Ni2RuRh (Cm); r2SCAN meta-GGA; mean Bader charge on nickel atoms: 0.08 e; mean Bader charge on ruthenium atoms: 0.03 e; mean Bader charge on rhodium atoms: -0.19 e
Mg3Zn4 (P63/m); r2SCAN meta-GGA; occupation n_3d per Zn atom: 10; band center ε_3d − EF of occupied Zn states: -7.80 eV